Computed values

| formula | symmetry | system | theory | remark | result |
|---|---|---|---|---|---|
| LuScNb2Si2 | P4mm | - | PBEsol+DMFT | - | largest lasting moment of a d shell in the paramagnet 0.096 μB; largest instantaneous moment of a d shell 1.723 μB; mass enhancement of the quasiparticles 1.036 |
| Nb4SnSe8 | F-43m | (001) surface, 15.8 Å film | r2SCAN+SOC | doubtful: it includes the strain energy of another functional's geometry | surface energy 0.2 J/m2 |